CuAl in C2/m, 0.2 at% Cu above stoichiometry, axes chosen so that β = 125°
functional: RPBE + transition-state theory with r2SCAN vibrations
remark: the same calculation in r2SCAN missed its lab check on diffusion in compounds; leaves out a mechanism that could be faster; a lower path may exist
Ea(Df.u., ∥ a, 300 °C) for net transport of whole formula units, non-tracer: 1.49 eV
log10[Df.u. (cm² s⁻¹)] for net mass transport, not tracer diffusion, at 100 °C, ∥ a: -21.8
log10[Df.u. (cm² s⁻¹)] for net mass transport, not tracer diffusion, at 300 °C, ∥ a: -14.5
log10[Df.u. (cm² s⁻¹)] for net mass transport, not tracer diffusion, at 400 °C, ∥ a: -12.5

Rh(111) clean surface, reaction Cu(acac)2 → Cu(acac)* + acac* (dissociative adsorption), 0.99 nm² simulation cell
functional: RPBE//r2SCAN+rVV10
remark: not checked against measurements; its electronic state is in doubt; r2SCAN+rVV10's magnetism here may be an artefact
reaction energy relative to the separated reactants: 0.70 eV

bare Ta(110) surface, ordered monolayer of the thiol C8H18S (R-SH → RS* + ½ H2, R = octyl), Γ = 5.21 molecules nm⁻², 2/cell
functional: optB88-vdW on rev-vdW-DF2 geometries
remark: not checked against measurements
SAM formation energy per molecule vs the unfunctionalized surface and gas-phase precursor (negative if exothermic): -3.37 eV

ZnInGaO4 (indium gallium zinc oxide) in R3m, fluorine interstitial defect (F_i), ordered model, q = -1, n_def = 1×10²⁰ cm⁻³, T = 300 K, BTE-RTA without phonon-carrier scattering
functional: r2SCAN + T-matrix and Boltzmann transport
remark: this method missed its lab check on dopants that give free carriers; the defect's scattering is probably a little low; the real, disordered material conducts heat much less well
phonon frequency at 50% thermal conductivity accumulation: 1.5 THz
MFP at the 50% point of the phonon thermal conductivity accumulation function: 230 nm

WS2 (tungsten disulfide), recoiling S atom, 2H polytype, bonded to 3 W, 150-atom cell at 0 K, at r2SCAN+rVV10's lattice, kicked about 3° off the line of one of its bonds, away from that neighbour, 98° from pointing at a bonded neighbour, 133° from the c axis, on a line that passes 0.3 Å from the S atom 4.8 Å ahead, one trajectory after a recoil of 9.95 eV
functional: RPBE on r2SCAN geometries
remark: not checked against measurements
maximum potential energy along the trajectory relative to the perfect crystal: 8.73 eV

monoclinic hafnium oxide, lanthanum incorporated on the hafnium sublattice (La_Hf), charge +2, spin 3/2, about C1 symmetry, nucleus: O with 3 Hf at 2.13 to 2.17 Å, 1 La at 2.37 Å and 1 O at 2.37 Å, 2.37 Å from the atom with the most spin
functional: PBEsol on HSE06 geometries
remark: a lower, rearranged state exists
¹⁷O A_iso: -1.12 MHz
¹⁷O anisotropic hfi parameter (A∥ − a)/2: -3.50 MHz
¹⁷O NQCC: 0.62 MHz
spin density integrated over the atom's Voronoi cell: 0.067 electrons

a-Al2O3 with a surface OH coverage of 7.2 per nm², reaction O-H* + Mo(NMe2)4 → O-Mo(NMe2)3* + HNMe2 (Mo(NMe2)4 = tetrakis(dimethylamido)molybdenum) at a full inhibitor layer of (dimethylamino)trimethylsilane (bound by SiMe3(NMe2) + H* → SiC3H9* + C2H7N; 2.7 per nm²), less one molecule per cell,, 1.11 nm² periodic slab model
functional: r2SCAN+rVV10
remark: not checked against measurements; its electronic state is in doubt; one patch of a glass that a learned potential made; the slab has a lower form
transition-state level, with the zero of energy at the separated reactants: 0.18 eV
activation energy from the adsorbed state: 1.06 eV
ETS(inhibited) − ETS(uninhibited), each at its best site: 1.32 eV

the reaction Ir(CH3C(O)CC(CH3)O)(acac)* → Ir(acac)* + CH3C(O)CC(CH3)O* on Ir(111), acac: acetylacetonate
functional: rev-vdW-DF2
Ir-O bond length in the transition state (breaking bond): 2.69 angstrom
imaginary frequency of the transition state (magnitude, rigid slab): 53 cm⁻¹
net atomic Bader charges summed over the adsorbate in the transition state: -0.39 e
zero-point energy correction to the forward activation energy: -0.02 eV